{"formula": "RhIr2Te6", "sg": "C2/m", "xc": "r2SCAN meta-GGA", "interband ε2 (0.5 eV)": 18, "interband ε2 (0.75 eV)": 14, "interband ε2 (1 eV)": 19, "interband ε2 (1.25 eV)": 17, "interband ε2 (1.5 eV)": 14, "interband ε2 (2 eV)": 18}
{"formula": "Nb3Ru", "sg": "Fm-3m", "xc": "r2SCAN meta-GGA", "interband ε2 (3 eV)": 22, "interband ε2 (5 eV)": 15}
{"formula": "Y8CN3S4", "sg": "R-3m", "xc": "r2SCAN meta-GGA", "interband ε2 (0.5 eV)": 1.2, "interband ε2 (0.75 eV)": 0.69, "interband ε2 (1 eV)": 1.7, "interband ε2 (1.25 eV)": 3.3, "interband ε2 (1.5 eV)": 3.1, "interband ε2 (2 eV)": 2.0}
{"formula": "Ca2YSnO", "sg": "P4/mmm", "xc": "r2SCAN meta-GGA", "interband ε2 (0.5 eV)": 17, "interband ε2 (0.75 eV)": 17, "interband ε2 (1 eV)": 13, "interband ε2 (1.25 eV)": 7.3, "interband ε2 (1.5 eV)": 5.9, "interband ε2 (2 eV)": 5.3}